Simulation summary

BaRhGe in P2_1/c, monoclinic; DFT-r2SCAN; ħω_p 1.70 eV; root-mean-square Fermi velocity 3.03 ×10⁵ m/s; electrical resistivity times electron MFP 55.0 ×10⁻¹⁶ Ω m²; smallest principal plasma frequency 1.11 eV; plasma frequency along the direction where it is highest 2.12 eV; electrical resistivity times electron mean free path (ρ·λ) for transport along the best axis 37.9 ×10⁻¹⁶ Ω m²
La3Ru4P4 in Immm, orthorhombic; DFT-r2SCAN; ħω_p 2.88 eV; root-mean-square Fermi velocity 2.95 ×10⁵ m/s; electrical resistivity times electron MFP 19.7 ×10⁻¹⁶ Ω m²; smallest principal plasma frequency 1.94 eV; plasma frequency along the direction where it is highest 3.47 eV; electrical resistivity times electron mean free path (ρ·λ) for transport along the best axis 14.9 ×10⁻¹⁶ Ω m²
NiV2S6 in C2/m, monoclinic; r²SCAN+rVV10; ħω_p 2.15 eV; root-mean-square Fermi velocity 4.03 ×10⁵ m/s; electrical resistivity times electron MFP 46.5 ×10⁻¹⁶ Ω m²; smallest principal plasma frequency 0.44 eV; plasma frequency along the direction where it is highest 3.51 eV; electrical resistivity times electron mean free path (ρ·λ) for transport along the best axis 18.6 ×10⁻¹⁶ Ω m²
MgRh4Zn2Sn in R-3m, rhombohedral; DFT-r2SCAN; ħω_p 5.45 eV; root-mean-square Fermi velocity 7.47 ×10⁵ m/s; electrical resistivity times electron MFP 13.0 ×10⁻¹⁶ Ω m²; smallest principal plasma frequency 5.13 eV; plasma frequency along the direction where it is highest 5.60 eV; electrical resistivity times electron mean free path (ρ·λ) for transport along the best axis 12.5 ×10⁻¹⁶ Ω m²
HfTiCSe in R3m, rhombohedral; DFT-r2SCAN; ħω_p 1.97 eV; root-mean-square Fermi velocity 3.93 ×10⁵ m/s; electrical resistivity times electron MFP 51.8 ×10⁻¹⁶ Ω m²; smallest principal plasma frequency 1.54 eV; plasma frequency along the direction where it is highest 2.15 eV; electrical resistivity times electron mean free path (ρ·λ) for transport along the best axis 45.1 ×10⁻¹⁶ Ω m²
ThRh2 in P6_3/mmc, hexagonal; DFT-r2SCAN; ħω_p 2.49 eV; root-mean-square Fermi velocity 4.36 ×10⁵ m/s; electrical resistivity times electron MFP 40.1 ×10⁻¹⁶ Ω m²; smallest principal plasma frequency 1.92 eV; plasma frequency along the direction where it is highest 2.74 eV; electrical resistivity times electron mean free path (ρ·λ) for transport along the best axis 36.0 ×10⁻¹⁶ Ω m²
NaVSe2 in R-3m; DFT-r2SCAN; ħω_p 0.77 eV; root-mean-square Fermi velocity 1.94 ×10⁵ m/s; electrical resistivity times electron MFP 184 ×10⁻¹⁶ Ω m²; smallest principal plasma frequency 0.37 eV; plasma frequency along the direction where it is highest 0.91 eV; electrical resistivity times electron mean free path (ρ·λ) for transport along the best axis 142 ×10⁻¹⁶ Ω m²
Y3FeC3 in Cmcm, orthorhombic; DFT-r2SCAN; ħω_p 2.02 eV; root-mean-square Fermi velocity 2.82 ×10⁵ m/s; electrical resistivity times electron MFP 35.6 ×10⁻¹⁶ Ω m²; smallest principal plasma frequency 1.77 eV; plasma frequency along the direction where it is highest 2.42 eV; electrical resistivity times electron mean free path (ρ·λ) for transport along the best axis 25.8 ×10⁻¹⁶ Ω m²
ScTaAl in P4/nmm, tetragonal; DFT-r2SCAN; ħω_p 3.60 eV; root-mean-square Fermi velocity 4.57 ×10⁵ m/s; electrical resistivity times electron MFP 18.6 ×10⁻¹⁶ Ω m²; smallest principal plasma frequency 1.60 eV; plasma frequency along the direction where it is highest 4.26 eV; electrical resistivity times electron mean free path (ρ·λ) for transport along the best axis 13.8 ×10⁻¹⁶ Ω m²
Mg2Ga in Pnma, orthorhombic; DFT-r2SCAN; ħω_p 5.47 eV; root-mean-square Fermi velocity 8.50 ×10⁵ m/s; electrical resistivity times electron MFP 15.4 ×10⁻¹⁶ Ω m²; smallest principal plasma frequency 3.57 eV; plasma frequency along the direction where it is highest 7.26 eV; electrical resistivity times electron mean free path (ρ·λ) for transport along the best axis 10.2 ×10⁻¹⁶ Ω m²
FeNiPd in I4mm; DFT-r2SCAN; ħω_p 6.50 eV; root-mean-square Fermi velocity 5.65 ×10⁵ m/s; electrical resistivity times electron MFP 7.82 ×10⁻¹⁶ Ω m²; smallest principal plasma frequency 5.72 eV; plasma frequency along the direction where it is highest 6.85 eV; electrical resistivity times electron mean free path (ρ·λ) for transport along the best axis 6.31 ×10⁻¹⁶ Ω m²
Y3Cu4Au2 in C2/m, monoclinic; DFT-r2SCAN; ħω_p 4.97 eV; root-mean-square Fermi velocity 5.95 ×10⁵ m/s; electrical resistivity times electron MFP 12.7 ×10⁻¹⁶ Ω m²; smallest principal plasma frequency 3.87 eV; plasma frequency along the direction where it is highest 5.52 eV; electrical resistivity times electron mean free path (ρ·λ) for transport along the best axis 10.6 ×10⁻¹⁶ Ω m²